Compound; Symmetry; Functional; Electrons per atom (filled shells, Ir 5d); Band centre from the Fermi level (filled shells, Ir 5d) [eV]; Electrons per atom (filled shells, In 5s); Band centre from the Fermi level (filled shells, In 5s) [eV]; Electrons per atom (filled shells, In 5p); Band centre from the Fermi level (filled shells, In 5p) [eV]
IrIn₅; Pmma; DFT (r2SCAN); 8.2; -2.73; 1.1; -5.34; 1.9; -3.64